Computed values

According to HSE06, Hf on Al's site next to a vacancy of Al in α-Al2O3 (space group R-3c) (charge 0, spin 1, about C1 symmetry, nucleus: Al with 6 O at 1.84 to 1.99 Å, 3.38 Å from the atom with the most spin) (remark: the isotropic part lacks core polarization) has an isotropic component of the aluminum-27 hyperfine interaction of -9.89 MHz and a b(²⁷Al) = (A∥ − A_iso)/2 of 0.58 MHz.
According to r²SCAN+rVV10, bis(ethylcyclopentadienyl)ruthenium(II) on the clean Rh(111) surface (molecular adsorbate, areal density 1.01 nm⁻²) (remark: partly dissociated, with a bond stretched by over 18%) has a largest Ru-C bond length change upon adsorption of 2.662 Å, a largest change in d(C–C) from the free to the adsorbed molecule of 0.059 Å and a largest C-H bond length change upon adsorption of 0.057 Å.
According to HSE06-D3(BJ)//r²SCAN+rVV10, the reaction Hf* + 4 Cl* + 3 CH3COOH(g) → Hf vacancy + HfCl(CH3COO)3(g) + 3 HCl(g) at a top Hf atom (originally bonded to 4 O and 3 Cl) on Cl-terminated m-HfO₂(-111) (9.2 Cl nm⁻²) (1.31 nm^2 surface supercell) (remark: r2SCAN+rVV10 missed its lab check on which materials etch; includes the strain of a crowded layer; may include a rearrangement of the surface) has a net reaction energy per atom removed of 1.70 eV.
According to HSE06 ΔSCF on r²SCAN geometries, an In atom (with a share of the trapped electrons; neighbours O at 2.01, 2.15, 2.17 and 2.36 Å; nearest metal Ga at 2.63 Å; 1.63 Å from the defect) at an O vacancy with one H 4.0 Å away (charge -1; as H on metal; the missing O was bonded to 2 In and 2 Zn; the metals nearest to the vacant site are Ga at 1.6 Å, In at 1.6 Å, Zn at 2.1 Å, Ga at 3.2 Å and Zn at 3.4 Å) in a-InGaZnO (In:Ga:Zn = 3:1:1) (remark: not checked against measurements; a learned potential made the glass; it may ionize in a larger cell; metals trap two of the electrons, and in HSE06 such forms are almost never as stable as charge +1; without the cell's charged background, about 0.2 eV higher per unit of positive charge) has a ΔEB(In 3d) with respect to the pristine-film In average of -0.86 eV.